DFT results

crystal	symmetry	system	theory	remark	CBM depth below vacuum [eV]	expt.
HfZrO3Te	-	sheet	HSE06@PBE	doubtful	3.58	-
Ga₃PAs₂(11-20) surface	P3m1, No. 156	d_slab = 3.9 Å	PBEsol	-	3.74	-
molybdenum trioxide (MoO₃)	-	phosphorus replacing oxygen (site 1 of 3) in a sheet, x_P = 8.33%	LDA	doubtful	7.29	-
W2Se3S	Cm	sheet, 2 layers	LDA	doubtful	4.38	-
wurtzite AlN	P63mc	(10-10) surface, 8.1 Å film	r2SCAN+D3(BJ)	-	2.73	AlN (wurtzite, P63mc): electron affinity = 1.9 eV (298 K)
zinc-blende indium arsenide(110) surface	F-43m, No. 216	d_slab = 13.1 Å	RPBE	-	4.23	electron affinity = 4.9 eV (single crystal, (110) face, photoelectric threshold minus gap)
SiO2	Cc	(010) surface, 4.4 Å film	PBEsol	-	2.52	SiO2 (phase not stated): electron affinity = 0.9 eV
clinopyroxene MgGeO3	C2/c	(001) surface, 5.1 Å film	PBE+D3(BJ)	doubtful: the cells may differ in a second way, such as a distortion that only some of them made, so their differences needn't come from the stated change	3.51	-
ordered Cd₀.₅Zn₀.₅Te(11-20) surface	R3m, No. 160	d_slab = 4.4 Å	PBE0@PBE	-	2.62	-
Sb2Se3	Pnma	sheet, 2 layers	PBEsol+D3(BJ)	-	4.34	Sb2Se3 (Pnma): electron affinity = 4.15 eV
gamma-tellurium dioxide(001) surface	P2₁2₁2₁, No. 19	d_slab = 17.6 Å	WC	-	4.03	-
hexagonal Na3Sb	P63/mmc	(0001) surface, 4.8 Å film	PBE+D3(BJ)	-	2.17	Na3Sb (hexagonal, P63/mmc): electron affinity = 2.5 eV (n-type photocathode)
hafnium oxide (HfO₂)	P4₂/nmc, No. 137	(100) facet, d_slab = 7.1 Å	r2SCAN	-	1.78	HfO2 (phase not stated): electron affinity = 2.5 eV
InAl2As3	I-4m2	(100) surface, 8.2 Å film	SCAN	-	4.11	-
GaAl4Sb5	Imm2	(100) surface, 8.7 Å film	PBE	-	3.90	-
magnesium germanium nitride (MgGeN₂)	P3m1, No. 156	(11-20) facet, d_slab = 6.4 Å	RPBE	-	3.56	-
BiSb3SeTe5	Cm	(010) surface, 4.3 Å film	PBE	-	3.53	-
rutile magnesium fluoride(001) surface	P4₂/mnm, No. 136	d_slab = 10.8 Å	PBEsol	-	1.84	-
Sb₂Se₂S	-	nanosheet	PBE	doubtful	4.49	-
CoSbS	P213	(001) surface, 8.8 Å film	PBE	-	4.59	-
In₂AlNP₂(11-20) surface	P3m1, No. 156	d_slab = 5.8 Å	HSE06	-	4.17	-
InAlSb2	P3m1	(11-20) surface, 6.7 Å film	WC	-	4.45	-
SnSSe	Cm, No. 8	nanosheet, 1-layer-thick film	LDA	doubtful	5.37	-
Na₂ZnHfO₄(010) surface	C2/m, No. 12	d_slab = 7.8 Å	r2SCAN	-	2.17	-